r²SCAN with HSE06 band edges gives c-BN(110) with a TiIr overlayer (remark: this method failed its lab check) an n-type barrier height of 3.13 eV and a p-type barrier height of 2.65 eV.
r²SCAN+rVV10 gives CoAl(110) on ZnO(11−20) (wurtzite structure) an equilibrium interfacial distance d0 of 1.81 Å.
HSE06 + spin-orbit coupling gives the In0.3125Al0.6875As0.1875Sb0.8125–Ga0.5625Al0.4375Sb heterointerface (substrate: GaSb(001)) a CBO (Ga0.5625Al0.4375Sb relative to In0.3125Al0.6875As0.1875Sb0.8125) of -0.070 eV, a VBO (In0.3125Al0.6875As0.1875Sb0.8125 relative to Ga0.5625Al0.4375Sb) of -0.139 eV, a computed band gap of In0.3125Al0.6875As0.1875Sb0.8125 of 1.328 eV and a computed band gap of Ga0.5625Al0.4375Sb of 1.120 eV.
r²SCAN+rVV10 gives BaPd(010) on CaO2(001) (remark: this method failed a lab check: work of separation) an interface separation energy of 2.73 J/m^2.
dielectric-dependent PBE0 gives a Sc0.6Y0.4O1.5 gate dielectric on 4H-SiC (remark: a learned potential made the glass) a computed dielectric film band gap (Eg) of 5.809 eV.
r2SCAN predicts that HfSiO4 with a crystalline CuNb overlayer, interfacial oxygen 4.5 nm⁻² (remark: a learned potential made the glass; this method failed its lab check) has a WF_eff of 4.614 eV.
dielectric-dependent PBE0 predicts that amorphous Si0.7Hf0.3O2 on monolayer WSe2 (remark: a learned potential made the glass; this method failed its lab check) has a computed dielectric film band gap (Eg) of 8.446 eV.
r²SCAN+rVV10 gives NiF2(101) on PbSb2O6(11-20) an interface separation energy of 1.01 J/m^2, a minimum atom–atom distance between film and substrate of 2.00 Å and an interface dipole barrier of 0.50 eV.
r²SCAN with HSE06 band edges predicts that NiGa on Cd2SeTe(001) (remark: this method failed a lab check: a barrier's change between two contacts on one III–V crystal; this method failed a lab check: a barrier's change between two nitrides or other such compounds on Si or Ge) has an n-type barrier height of 0.35 eV and a p-type barrier height of 0.75 eV.
r²SCAN+rVV10 with HSE06 band edges predicts that the Ru(0001)/Pb-terminated PbTiO3(100) (tetragonal perovskite structure) interface has an n-type barrier height of 1.04 eV.
r²SCAN+rVV10 with dielectric-dependent hybrid r²SCAN band edges predicts that the CuAlTe2(110)/InAs(110) heterointerface, fit 3 (remark: this method missed its lab check) has a VBO (CuAlTe2 relative to InAs) of -0.06 eV and a CBO (CuAlTe2 relative to InAs) of 1.89 eV.
r²SCAN with HSE06 band edges predicts that HfO2 with a Ni3Sc overlayer (remark: a learned potential made the glass; doubtful) has a p-type barrier height of 4.002 eV.
r²SCAN+rVV10 predicts that Ti(10-10) on ZrN(100) has an interface separation energy of 3.42 J/m^2, a minimum atom–atom distance between film and substrate of 2.12 Å and a contact potential difference Φ(Ti) − Φ(ZrN) of 1.89 eV.
HSE06 + spin-orbit coupling gives the GaSb–Al0.625Ga0.375As0.0625Sb0.9375 heterointerface (substrate: GaSb(110)) a CBO (Al0.625Ga0.375As0.0625Sb0.9375 relative to GaSb) of 0.413 eV, a VBO (GaSb relative to Al0.625Ga0.375As0.0625Sb0.9375) of 0.315 eV, a computed band gap of GaSb of 0.593 eV and a computed band gap of Al0.625Ga0.375As0.0625Sb0.9375 of 1.321 eV.
r²SCAN+rVV10 predicts that Rh2S3(010) on As2Se3(010) has an interface separation energy of 0.58 J/m^2, a minimum atom–atom distance between film and substrate of 2.45 Å and an interface dipole barrier of 0.69 eV.
r²SCAN+rVV10 gives Cu2ZnGeTe4(001) on ScF3(100) an interface separation energy of 0.32 J/m^2, a minimum atom–atom distance between film and substrate of 2.00 Å and an interface dipole barrier of -0.31 eV.
r²SCAN+rVV10 gives BaNiO3(11-20) on ScAlN2(010) [wurtzite (10-10)] an interface separation energy of 1.44 J/m^2, a minimum atom–atom distance between film and substrate of 1.49 Å and an interface dipole barrier of 1.52 eV.
r2SCAN gives SiO2 with a MgNb overlayer (remark: a learned potential made the glass) a WF_eff of 3.492 eV and a vacuum WF of the gate electrode with the dielectric removed of 3.333 eV.
r²SCAN+rVV10 gives P-3m1 ZrTe2(0001) on P21/m MoTe2(001) an interface separation energy of 0.30 J/m^2, a minimum atom–atom distance between film and substrate of 3.80 Å and a contact potential difference Φ(ZrTe2) − Φ(MoTe2) of 0.24 eV.
r2SCAN gives As in place of Si at the interface of SiO2 on Si(110), abrupt model (0.8×10¹⁴ per cm²) (remark: a nearly equal site gives another shift; an idealized interface; this method failed its lab check) an impurity energy at the interface relative to the Si interior of 0.03 eV.
r²SCAN+rVV10 predicts that TiAl(110) on VB(010) has an interface separation energy of 4.57 J/m^2, a minimum atom–atom distance between film and substrate of 2.34 Å and a contact potential difference Φ(TiAl) − Φ(VB) of 0.23 eV.
r²SCAN with HSE06 band edges predicts that Ni2Si on Si(001), with segregated Te (remark: this method failed its lab check) has an n-type barrier height of 0.35 eV and a p-type barrier height of 0.76 eV.
r²SCAN+rVV10 with HSE06 band edges predicts that the Ag(111)/LaAlO3(10−10) (rhombohedral perovskite structure) interface has an n-type barrier height of 1.84 eV.
r²SCAN+rVV10 predicts that AlInP2(112) [zincblende (110)] on Si(110), fit 2 has an interface separation work (W_sep) of 2.67 J/m^2, a d_min across the interface of 2.27 Å and an interface dipole potential step of -0.37 eV.
r²SCAN+rVV10 gives Sc2O3(110) on Ag2O(110) an interface separation energy of 1.43 J/m^2, a minimum atom–atom distance between film and substrate of 2.05 Å and an interface dipole barrier of -0.58 eV.
r²SCAN+rVV10 predicts that monolayer α-In2Se3 (octahedral In down) on Zr(0001) (remark: the sheet didn't stay whole) has an unrelaxed work of adhesion of 6.028 J/m^2, a monolayer–substrate separation of 1.922 Å, a WF of the contact of 4.364 eV and a vacuum level (VL) shift due to the added sheet of 0.471 eV.
r²SCAN+rVV10 gives C2 Ni5Ge3(100) on I4/mmm Ba2SnO4(001) (remark: this method failed a lab check: work of separation) an interface separation energy of 1.07 J/m^2.
r²SCAN+rVV10 with HSE06 band edges predicts that Ta(110) on KCl(001) (rock salt structure) has an n-type barrier height of 1.77 eV.
a dielectric-dependent hybrid + spin-orbit coupling gives the BaGe0.5Ti0.5O3–Ba0.5Pb0.5Zr0.5Ge0.5O3 heterointerface (substrate: SrTiO3(001)) a VBO (BaGe0.5Ti0.5O3 relative to Ba0.5Pb0.5Zr0.5Ge0.5O3) of -0.580 eV, a computed band gap of BaGe0.5Ti0.5O3 of 4.408 eV and a computed band gap of Ba0.5Pb0.5Zr0.5Ge0.5O3 of 4.183 eV.
r2SCAN gives Ga2AsSb(001) with an Al overlayer a γ_int of 0.73 J/m^2.
r²SCAN+rVV10 predicts that Pm-3m NdCd(110) on R3m BaTiO3(11-20) has a minimum atom–atom distance between film and substrate of 2.38 Å and an interface dipole barrier of -0.15 eV.
r²SCAN+rVV10 with HSE06 band edges gives the Pb(111)–SnSe2 monolayer interface (remark: this method failed a lab check: a barrier's change between two contacts, against spectra) an n-type barrier height of 0.043 eV and a p-type barrier height of 1.392 eV.